When scission of SiH2Cl* into SiHCl* and H* on Si-terminated MnP-type RhSi(011) (cell axes ordered b < a < c) is calculated with rev-vdW-DF2 (remark: this method missed its lab check), the transition-state energy relative to the adsorbed reactant is 0.40 eV.
When polar orthorhombic (Pca21) Hf0.5Zr0.5O2 with La on 6.25% of the cation sites and compensating vacancies on 1.56% of the O sites ((111) film at -1% biaxial strain, one quasi-random Hf15Zr15La2O63 cell, uniform polarization reversal through the tetragonal structure) is calculated with r²SCAN+rVV10 (remark: this method missed its lab check; the tetragonal structure is distorted; real films switch at far lower fields), the intrinsic switching field from the maximum slope of the energy path, forward is 8.9 MV/cm and the intrinsic E_c from the steepest slope of the path (backward) is 6.3 MV/cm.